Calculated properties

* cadmium selenogallate (I-4, #82), on the lattice of CdGa2S4: GGA-PBEsol lowest optical phonon at the zone centre (negative if imaginary) 62.98 cm⁻¹, mean electronic relative permittivity 8.636, long-wavelength refractive index (mean over directions) 2.939 [experiment: unstrained CdGa2Se4 (I-4): electronic permittivity 6.7 (in the basal plane)]
* Fe2CoMn2 (I4mm, #107): PET-OMat-S (machine-learned potential) lowest optical phonon at the zone centre (negative if imaginary) 162.3 cm⁻¹
* AlB2-type ZrB2 (P6/mmm): rev-vdW-DF2 lowest optical phonon at the zone centre (negative if imaginary) 451.9 cm⁻¹
* HgCdS2 (P4/mmm, #123): PET-MAD-S 1.6 (machine-learned potential) lowest optical phonon at the zone centre (negative if imaginary) 52.95 cm⁻¹
* ScInO3 (R3c), on the lattice of InGaO3: GGA-PBEsol lowest optical phonon at the zone centre (negative if imaginary) 151.5 cm⁻¹, mean electronic relative permittivity 4.664, long-wavelength refractive index (mean over directions) 2.160, birefringence (extraordinary less ordinary index) -0.083
* wurtzite magnesium monoxide: PET-OMat-S (machine-learned potential) lowest optical phonon at the zone centre (negative if imaginary) 185.2 cm⁻¹
* zirconium disulphide, freestanding sheet, -1.5% uniaxial strain along a shortest lattice vector: PET-OMAD-S+D3(BJ) (machine-learned potential) lowest optical phonon at the zone centre (negative if imaginary) 154.9 cm⁻¹
* cubic perovskite caesium calcium fluoride: GGA-PBE lowest optical phonon at the zone centre (negative if imaginary) 82.95 cm⁻¹, mean electronic relative permittivity 2.309, long-wavelength refractive index (mean over directions) 1.520, birefringence (extraordinary less ordinary index) 0.000
* half-Heusler LuAuSn, at 1 GPa: GGA-PBEsol lowest optical phonon at the zone centre (negative if imaginary) 136.4 cm⁻¹
* carobbiite (potassium fluoride), +1% uniaxial strain along [001]: r2SCAN+D3(BJ)-ATM lowest optical phonon at the zone centre (negative if imaginary) 184.2 cm⁻¹, mean electronic relative permittivity 1.940, long-wavelength refractive index (mean over directions) 1.393, birefringence (extraordinary less ordinary index) 0.000 [experiment: unstrained KF (Fm-3m): electronic permittivity 1.86 (low temperature), refractive index 1.36 (mean index)]
* cubic perovskite strontium hafnium oxide: GGA-PBEsol (remark: doubtful) lowest optical phonon at the zone centre (negative if imaginary) -32.94 cm⁻¹
* CuAu-type InGaAs2: GGA-PBE lowest optical phonon at the zone centre (negative if imaginary) 59.57 cm⁻¹
* CdSn3O4 (P4/mmm, #123): MACE-MPA-0 (machine-learned potential) lowest optical phonon at the zone centre (negative if imaginary) -282.1 cm⁻¹
* bismuth antimonate (Cmmm, #65): vdW-DF-cx lowest optical phonon at the zone centre (negative if imaginary) -47.09 cm⁻¹
* kappa-carbide Co3AlC: rev-vdW-DF2 lowest optical phonon at the zone centre (negative if imaginary) 178.3 cm⁻¹
* LiPdGa2 (Fm-3m), +0.8% biaxial strain in the (001) plane: r²SCAN lowest optical phonon at the zone centre (negative if imaginary) 141.5 cm⁻¹
* TiSnSe4 (P3m1, #156), +2.25% uniaxial strain along [0001]: PBE+D3(BJ) lowest optical phonon at the zone centre (negative if imaginary) 19.61 cm⁻¹
* TaNiSi (F-43m, #216): PET-OMat-S (machine-learned potential) lowest optical phonon at the zone centre (negative if imaginary) 229.3 cm⁻¹
* 2H-YCuO2 (P63/mmc), at 6 GPa: GGA-PBE lowest optical phonon at the zone centre (negative if imaginary) 28.82 cm⁻¹, mean electronic relative permittivity 4.967
* AlB2-type HfB2 (P6/mmm), at 16 GPa: GGA-PBEsol lowest optical phonon at the zone centre (negative if imaginary) 486.0 cm⁻¹
* alpha-quartz silicon(IV) oxide (P3221, #154), at 1.5 GPa: GGA-PBE lowest optical phonon at the zone centre (negative if imaginary) 123.4 cm⁻¹, mean electronic relative permittivity 2.488, long-wavelength refractive index (mean over directions) 1.577, birefringence (extraordinary less ordinary index) 0.010 [experiment: SiO2 (quartz, P3121) at ambient pressure: refractive index 1.553 (at 589.3 nm, 293 K), size of the birefringence 0.009 (amethyst quartz); SiO2 (α-quartz, P3121) at ambient pressure: electronic permittivity 2.4]
* ScGaN2 (R-3m), on the lattice of ScInN2: GGA-PBE lowest optical phonon at the zone centre (negative if imaginary) -101.2 cm⁻¹, mean electronic relative permittivity 10.42
* rubidium tantalate (Amm2, #38): SevenNet-l3i5 (machine-learned potential) lowest optical phonon at the zone centre (negative if imaginary) 60.47 cm⁻¹
* 1T-titanium(IV) selenide, -3.6% biaxial strain in the (0001) plane, other dimensions held: r2SCAN+rVV10 lowest optical phonon at the zone centre (negative if imaginary) 146.6 cm⁻¹